A surface O atom (bonded to H and Si, and to Y of the adsorbate; donating an H bond to O; level with the adsorbate-free surface's top heavy atom) beside the adsorbed product of the step O-Y(MeCp)2* + O3 → O-Y(MeCp)(MeCpO3)* (earlier: Y(MeCp)3 binds at O-H and loses MeCp as MeCpH) on low-cristobalite SiO2 (101) facet terminated by single silanols at 4.9/nm² (adsorbate coverage of 0.61 per nm²) was studied in r2SCAN ΔSCF on r2SCAN+rVV10 geometries (remark: its lab check passed, but had no case like this; the product may have lower forms), where its O 1s BE (vs. E_vac of the adsorbate-free surface, one-point calibration to experiment) equals 539.09 eV, its O 1s BE shift from the substrate signal equals 1.12 eV, its initial-state contribution to the O 1s core-level shift relative to the substrate peak equals 1.05 eV and its final-state term of ΔEB(O 1s) relative to the substrate peak equals 0.07 eV. Ni (space group Fm-3m) (shear plane (110), shear direction [001], remaining stresses zero) was studied in PBEsol, where its normal strain εn across the shear plane at γ = 1.4% equals 0.0 %, its normal strain εn across the shear plane at γ = 3.5% equals 0.0 %, its normal strain εn across the shear plane at γ = 7% equals 0.0 %, its normal strain εn across the shear plane at γ = 10.5% equals 0.0 % and its normal strain εn across the shear plane at γ = 14% equals 0.0 %. An ordered monolayer of the amine C18H39N (R-NH2 → RNH2*, R = octadecyl) on bare tetragonal SrTiO3(001), TiO2-ended was studied in r2SCAN+rVV10 on rev-vdW-DF2 geometries (remark: not checked against measurements; a small difference, which magnifies errors), where its grafting energy per additional molecule between grafting densities of 3.30 and 4.95 nm⁻² (negative = favourable) equals -2.4 eV. Within HSE06, As on Si's site next to Pt on Si's site in diamond cubic Si (space group Fd-3m) (net spin 1 μB at charge 0 and 2 μB at charge -1) (remark: the spin is unsure; such barriers missed their lab check, and real ones can be far lower) is found to have a classical electron trapping barrier from configuration-coordinate potential energy curves, defect charge 0 before capture of 0.00 eV, an electron capture barrier from Marcus theory (initial charge state 0) of 0.00 eV and an Eb (Marcus), hole capture, q = -1 of 1.60 eV. Within LC-ωPBE-D3(BJ)/SMD//B3LYP-D4, the aqueous cleavage of the Si-Ge bond of Si(GeH3)2(OH)-GeH3 (a cluster model of SiGe) by water (helped by H3PO4) (3 further explicit waters, etchant at 1 mol/L, an alternative to the lowest path found, associative path) (remark: this method missed its lab check; ωB97M-V's barriers for Ge and SiGe are far above those from measured etch rates) is found to have a maximum Gibbs energy rise from the reactants or any minimum to a later transition state at 25 °C of 115.3 kJ mol⁻¹. nitrogen diffusion toward the stepped Mo(321) surface from below (surface coverage of 10.8 N atoms per nm², 6 per supercell, most weakly adsorbed atom going from its most favorable site no deeper than 2.15 Å to its most favorable surface site, the rest left on the surface) was studied in r2SCAN+rVV10 + harmonic transition-state theory on rescaled rev-vdW-DF2 geometries and vibrations (remark: not checked against measurements; metastable, as a structure with another adatom moved lies lower; a whole plane shifted sideways, so it may depend on the slab's size), where its log₁₀(k/s⁻¹) at 200 °C equals -2.4, its log₁₀(k/s⁻¹) at 300 °C equals 0.3 and its log₁₀(k/s⁻¹) at 400 °C equals 2.2. Within LAK on r2SCAN geometries, a Ga atom (bonded to 4 O; 3.42 Å from the defect) at an O vacancy holding one H (charge +1; as H on metal; the missing O was bonded to 1 In, 2 Ga and 1 Zn; nearest metals Ga at 1.8 Å, In at 2.0 Å, Ga at 2.6 Å, Zn at 3.1 Å and Ga at 3.2 Å) in amorphous In-Ga-Zn oxide (In:Ga:Zn = 3:2:1) (remark: such values missed their lab check; a learned potential made the glass; the sign means little, as η is near 1) is found to have a ⁷¹Ga quadrupole coupling constant (C_Q) of -10.5 MHz. An N atom (in C8H23N2Si; bonded to 2 C and Si, and to Ga of the surface) of reacted SiH2(NEt2)2 (turned into C8H23N2Si (with H from the slab, on Ga and O)) on amorphous InGaZnO4 with 6.9 OH per nm² (coverage 0.43 per nm²) was studied in HSE06 ΔSCF on r2SCAN+rVV10 geometries (remark: its lab check passed, but had no case like this; one small patch, and a learned potential made the glass; the surface is metastable, as it has a lower form; other products may be lower), where its N 1s BE (vs. E_vac of the adsorbate-free surface, one-point calibration to experiment) equals 403.80 eV. Sr on Ga's site in wurtzite GaN (space group P63mc) (charge 0, spin 1/2, about Cs symmetry, nucleus: Ga with 4 N at 1.93 to 1.95 Å, 4.61 Å from the atom with the most spin, mean of 2 alike) was studied in r2SCAN on HSE06 geometries (remark: rough, as it's sensitive to the k-mesh; the isotropic part lacks core polarization; in a test radical the isotropic part was over 25% off the all-electron value), where its isotropic hf interaction constant a of ⁶⁹Ga equals -5.83 MHz and its ⁶⁹Ga anisotropic hyperfine parameter b (A∥ = a + 2b) equals 3.41 MHz. Cd on As's site in As2Se3 (space group C2/m) (on the 4i site with 6 Se neighbours at a mean 2.68 Å) was studied in HSE06 (remark: a further charge may be stable; this method missed its lab check), where its most positive stable charge state equals 0.00 e and its lowest stable charge state equals -1 e. H at a subsurface interstitial site of the Co/Si-terminated CoSi2(110) surface (H adlayer at 9.9 at./nm² (8 at./cell), most weakly held atom buried at its energetically preferred site 2.15–4.3 Å down, rest of the layer still on the surface) was studied in rev-vdW-DF2, where its frozen-host frequency of the lowest-lying of the three vibrational modes of the hydrogen atom equals 616 cm⁻¹, its vibrational wavenumber of H in the frozen host (intermediate mode of three) equals 640 cm⁻¹ and its H vibrational frequency (highest of three modes, frozen lattice) equals 2019 cm⁻¹. O3 adsorbed on β-Si3N4(0001) with 6.0 Cl and 6.0 NH per nm² (coverage 0.67 per nm², intact) was studied in HSE06-D3//r2SCAN+rVV10 (remark: not checked against measurements; at best metastable, as a reacted form is lower in r2SCAN+rVV10), where its adsorption energy (negative if bound) equals -0.11 eV. Cr_i in NbC (space group Fm-3m) was studied in optB86b-vdW on r2SCAN geometries (remark: not checked against measurements), where its solution energy of Cr relative to bulk Cr equals 5.78 eV. rock-salt ZnS doped with 50 at.% Mg (cation basis) (cell and ions relaxed to zero stress, single Zn24Mg24S48 SQS cell) was studied in r2SCAN+rVV10, where its effective CN of Zn equals 6.0, its d_mean(Zn), bond length equals 2.540 angstrom, its effective CN of Mg equals 6.0, its d_mean(Mg), bond length equals 2.577 angstrom, its effective CN of S equals 6.0 and its d_mean(S), bond length equals 2.558 angstrom. Within r2SCAN, B_i in BN (space group F-43m) (total spin moment of 0 μB in the +1 charge state and 1 μB in the 0 charge state, with a metastable structure in the +1 charge state) (remark: one vibration describes it poorly; such values missed their lab check) is found to have a mean number of phonons emitted (Huang–Rhys factor) on relaxing in charge state +1 from the charge 0 geometry of 7.3, an effective phonon energy at charge +1, +1/0 configuration coordinate of 95 meV, a mean number of phonons emitted (Huang–Rhys factor) on relaxing in charge state 0 from the charge +1 geometry of 23 and an effective phonon energy at charge 0, +1/0 configuration coordinate of 103 meV. Within DD-PBE0 on HSE06 geometries, the (C_N + C_N) complex in 2H-AlN (charge +3, spin 1/2, about Cs symmetry, nucleus: Al with 4 N at 1.87 to 1.91 Å, 3.8 Å from the atom with the most spin, mean of 2 alike) is found to have an aluminum-27 nuclear quadrupole coupling eQV_zz/h of -3.10 MHz and a spin density integrated over the atom's Voronoi cell of 0.002 electrons. An added O atom (bonded to 1 H at 0.96 Å, 1 Ga at 1.89 Å and 1 Al at 1.96 Å; 0.9 Å into the amorphous Al2SiO5 from the interface at the Ga face (0001) of GaN) at a Ga dangling bond (backed by three N) with added OH (charge 0; 0.2 Å into the amorphous Al2SiO5 from the interface at the Ga face (0001) of GaN) in a stack of GaN(0001)–Al2SiO5 interface structure was studied in HSE06 ΔSCF (remark: atoms' shifts narrowly missed their lab check; one small model of the interface), where its EB − ⟨EB⟩ for O 1s (average taken inside the amorphous Al2SiO5 without the defect) equals 0.07 eV. the reaction Ru(cod)(CO)3(g) + 9/16 chd(g) → Ru(s) + 0.9062 cod(g) + 15/16 C6H6(g) + 3/2 CO2(g) (chd: 1,3-cyclohexadiene, cod: 1,5-cyclooctadiene) was studied in ωB97M-V with measured sublimation enthalpies (remark: this method missed its lab check), where its 298 K reaction enthalpy equals -1.63 eV. An O atom (bonded to 2 In and 1 Ga; 3.17 Å from the defect) at interstitial H (charge -1; as a hydroxyl; nearest metals Ga at 2.5 Å, Ga at 2.5 Å, In at 2.6 Å, In at 2.7 Å and In at 2.8 Å) in non-crystalline In–Ga–Zn oxide with [In]:[Ga]:[Zn] = 4:1:1 was studied in HSE06 on r2SCAN geometries (remark: such values missed their lab check; a learned potential made the glass; the structure isn't a minimum in HSE06; metals trap two of the electrons, and in HSE06 such forms are almost never as stable as charge +1), where its ¹⁷O quadrupolar coupling constant C_Q equals 5.49 MHz. An O atom (bonded to 4 In; 2.73 Å from the defect) at an O vacancy holding two H (charge 0; as two H on metals; the missing O was bonded to 3 In; nearest metals In at 1.9 Å, In at 2.1 Å, In at 2.3 Å, In at 3.1 Å and Ga at 3.4 Å) in non-crystalline In–Ga–Zn oxide with [In]:[Ga]:[Zn] = 2:1:1 was studied in r2SCAN (remark: not checked against measurements; a learned potential made the glass; with the core hole its sign may differ), where its initial-state O 1s core-level shift (CLS) from the mean O binding energy in the defect-free film equals -0.13 eV and its initial-state O 1s core-level shift (CLS) from the same atom's binding energy in the pristine structure equals 0.11 eV. Within DD-PBE0 on r2SCAN geometries, an additional cobalt atom in the amorphous Nb2O5 matrix (charge state 0, averaged over the lowest-energy site in each cell) (remark: not checked against measurements; a learned potential made the glass; charge or spin leaves the guest in some cells; an electronic state is unsure) is found to have a solution energy with a gas-phase Co atom as reference of -2.69 eV. Within r2SCAN, a Ga atom (bonded to 5 O; 3.96 Å from the defect) at an O vacancy (charge +2; the missing O was bonded to 3 Ga; nearest metals Ga at 1.6 Å, Ga at 2.3 Å, Ga at 3.0 Å, Ga at 3.2 Å and Ga at 3.3 Å) in non-crystalline In–Ga–Zn oxide with [In]:[Ga]:[Zn] = 1:4:1 (remark: such values missed their lab check; a learned potential made the glass; includes a lasting rearrangement of the glass) is found to have a ⁷¹Ga quadrupole coupling constant (C_Q) of -21.9 MHz and a ηQ of 0.50. Within r2SCAN, an additional niobium atom in the amorphous Ti38B25N37 matrix (largest-void insertion with ionic relaxation, mean of the per-site values) (remark: this method missed its lab check; a learned potential made the glass; the glass settled further at some sites; single hops understate the barrier to diffusion) is found to have an energy barrier of the most facile single hop of 2.27 eV and a solution energy at the saddle point of the lowest-barrier hop, relative to bulk Nb of 1.82 eV. An In atom (bonded to 4 O and 1 H; to 5 O without the defect; 2.08 Å from the defect) at an O vacancy holding one H (charge +1; as H on metal; the missing O was bonded to 3 In; nearest metals In at 2.1 Å, In at 2.2 Å, In at 2.6 Å, Ga at 2.7 Å and Ga at 3.2 Å) in non-crystalline In–Ga–Zn oxide with [In]:[Ga]:[Zn] = 2:1:3 was studied in HSE06 on r2SCAN geometries (remark: such values missed their lab check, which had only other elements; a learned potential made the glass), where its C_Q(¹¹⁵In) equals 164 MHz. Within HSE06, V_O with 2 added H near the a-HfO2/a-SiO2 interface (at a depth of 5.5 Å in amorphous SiO2 from interface 1) (remark: one site in one model; the passivant doesn't stay bonded at the defect; its depth differs with its charge; this method missed its lab check) is found to have a one third of the trace of the 29Si hyperfine tensor A, atom with the most spin, charge state +3 of -966.2 MHz. nitrogen vacancy near the HfO2/GaN(0001) interface (1.5 Å deep in GaN, interface 1, Ga-face (0001) GaN/HfO2) was studied in TASK (remark: one site in one model; shallow levels aren't counted; the defect moves or rebonds away from this site; includes a wider rearrangement of the stack), where its thermodynamically stable charge state for EF at the GaN valence band maximum equals 3 e and its stable charge q at the GaN conduction-band edge Fermi level position equals 1 e. A Si atom (bonded to 4 Br, and to 2 O of the surface) of intact adsorbed SiBr4 on monoclinic HfO2(-111) hydroxylated to 2.3 bridged and 2.3 terminal OH groups/nm² (adsorbate coverage of 0.76 per nm²) was studied in PBEsol ΔSCF on r2SCAN+rVV10 geometries (remark: its lab check passed, but had no case like this; partly dissociated, with a bond stretched by over 18%; at best metastable, as a reacted form is lower), where its Si 2p3/2 BE (vs. E_vac of the adsorbate-free surface, one-point calibration to experiment) equals 107.61 eV. the gas-phase reaction Mo(MeCp)(CO)(NO) + SiH3NHSiH3 → MoH(N(SiH3)2)(MeCp)(CO)(NO) (second reactant: a molecular model of an imide bridge; surface modeled: silicon nitride) was studied in transition-state theory with Eckart tunneling on PW6B95-D3(BJ)//ωB97X-D3(BJ) (remark: not checked against measurements; overstated, as the saddle lies below the reactants; the pair may be trapped as a complex), where its log10 k at 100 °C (high-pressure limit, k in cm³ molecule⁻¹ s⁻¹) equals -13.4, its log10 k at 200 °C (high-pressure limit, k in cm³ molecule⁻¹ s⁻¹) equals -13.9, its log10 k at 300 °C (high-pressure limit, k in cm³ molecule⁻¹ s⁻¹) equals -14.2 and its log10 k at 400 °C (high-pressure limit, k in cm³ molecule⁻¹ s⁻¹) equals -14.4. An O atom (bonded to 1 In and 2 Ga; 3.51 Å from the defect) at interstitial H (charge -1; as a hydroxyl; nearest metals Ga at 2.4 Å, Ga at 2.5 Å, Ga at 2.8 Å, In at 2.9 Å and In at 3.2 Å) in amorphous In-Ga oxide (In:Ga = 1:2) was studied in LAK on r2SCAN geometries (remark: such values missed their lab check; a learned potential made the glass; metals trap two of the electrons, and in HSE06 such forms are almost never as stable as charge +1; includes a lasting rearrangement of the glass), where its ¹⁷O quadrupolar coupling constant C_Q equals 4.10 MHz. An O atom (bonded to 3 In and 1 Zn; 2.47 Å from the defect) at an O vacancy with one H 3.6 Å away (charge -1; as H on metal; the missing O was bonded to 3 In and 1 Zn; the metals nearest to the vacant site are In at 1.7 Å, In at 2.0 Å, In at 2.3 Å, In at 3.5 Å and In at 3.9 Å) in amorphous In-Ga-Zn oxide (In:Ga:Zn = 10:1:1) was studied in HSE06 on r2SCAN geometries (remark: such values missed their lab check; a learned potential made the glass; it may ionize in a larger cell; metals trap two of the electrons, and in HSE06 such forms are almost never as stable as charge +1), where its ¹⁷O quadrupolar coupling constant C_Q equals 3.16 MHz. The reaction Cl* + H* → HCl(g) (recombinative desorption) at two neighbouring top atoms (Ge-Cl and Sn-H) on Ge(111) surface with its remaining dangling bonds terminated by H (1.25 nm² simulation cell) was studied in RPBE//r2SCAN+rVV10 (remark: r2SCAN+rVV10 missed its lab check on barriers; no saddle was found), where its energy barrier equals 1.21 eV. The reaction Hf-N + HCl → Hf-Cl + H-N of one molecule with one Hf-N bond in glassy Hf2Si2O5N2 (at one 2.06 Å bond picked for a low product, with the attacked Hf bonded to 5 O and 1 N, and the leaving N to 1 Si and 2 Hf at angles of 100° and 120° to the bond) was studied in r2SCAN+rVV10 (remark: this method missed its lab check on reaction energies; a learned potential made the glass; other bonds change too; the search is unsure in glasses with a metal; the molecule falls apart with no barrier; the attacked bond doesn't fully break; counted from a lower form of the glass), where its energy of the product minus that of the free molecule plus the empty glass equals -1.49 eV.